r2SCAN+rVV10 predicts that triclinic Br2 Pd1 Se6 in #2 (at T = 600 K) has a κ_L along a in a single 100 nm grain of 0.34 W/mK, a grain-interior phonon thermal conductivity parallel to b at 100 nm grain size of 0.58 W/mK and a κ_L ∥ c (within one 100 nm grain) of 0.64 W/mK.
r²SCAN gives monoclinic Nb2 P1 Rb1 S10 in #7 (at T = 300 K) a 100 × F_cubic/F_harmonic at classical thermal displacements of 16, a four-phonon scattering as a percentage of all scattering of heat-carrying phonons of 20 and a percentage contribution of tunneling to thermal conductivity of 35.
r²SCAN gives rhombohedral Al1 In3 O6 in #148 (at T = 300 K) a 100 × F_cubic/F_harmonic at classical thermal displacements of 14, a four-phonon scattering as a percentage of all scattering of heat-carrying phonons of 3 and a percentage contribution of tunneling to thermal conductivity of 4.
r²SCAN predicts that BaRh2 in Fd-3m has a √⟨u²⟩ per Cartesian component for Ba at 0 K of 0.038 Å and a √⟨u²⟩ per Cartesian component for Rh at 0 K of 0.043 Å.